DFT results

formula & symmetry & theory & remark & result \\
\hline
InScAl3N5 & R3m & optB88-vdW & - & directionally averaged hole effective mass (harmonic mean) 0.773 m0 \\
Cd$_3$MoN$_4$ & Pmn2$_1$ & r2SCAN meta-GGA & doubtful & directionally averaged hole effective mass (harmonic mean) 1.353 m0 \\
MgZn$_2$S$_2$Se & I-4m2 & DFT (PBEsol) & - & directionally averaged hole effective mass (harmonic mean) 0.409 m0; Hill shear modulus 26.08 GPa; VRH Young's modulus 69.25 GPa; c$_{11}$ 111.9 GPa; c$_{12}$ 33.62 GPa \\
NaCu2AsTe4 & I-42m & r2SCAN meta-GGA & doubtful & directionally averaged hole effective mass (harmonic mean) 0.438 m0 \\
Cs2NaAlBr6 & Fm-3m & PBEsol+D3(BJ) & doubtful & directionally averaged hole effective mass (harmonic mean) 1.232 m0 \\
ScGaSe2O6F2 & No. 6 & optB88-vdW & doubtful & directionally averaged hole effective mass (harmonic mean) 2.215 m0 \\
Ga3Al3B2As8 & R3m & r2SCAN meta-GGA & - & directionally averaged hole effective mass (harmonic mean) 0.224 m0 \\
Cs$_2$PbCl$_3$I & I4mm & r2SCAN meta-GGA & - & directionally averaged hole effective mass (harmonic mean) 0.454 m0; maximum zone-centre vibrational frequency of the computational cell 170.9 cm-1 \\
ScAsO$_4$ & I4$_1$/a & optB88-vdW & doubtful & directionally averaged hole effective mass (harmonic mean) 1.614 m0 \\
ZnCd$_2$C$_3$N$_6$ & C2/m & MS-B86bl & doubtful & directionally averaged hole effective mass (harmonic mean) 0.893 m0 \\
Ti$_3$TeO$_5$ & P31m & rVV10 & - & directionally averaged hole effective mass (harmonic mean) 2.044 m0; Hill shear modulus 21.76 GPa; VRH Young's modulus 55.83 GPa; c$_{11}$ 196.7 GPa; c$_{12}$ 57.43 GPa \\
BeCd$_2$Hg$_3$Te$_6$ & P3m1 & r2SCAN meta-GGA & - & directionally averaged hole effective mass (harmonic mean) 0.085 m0 \\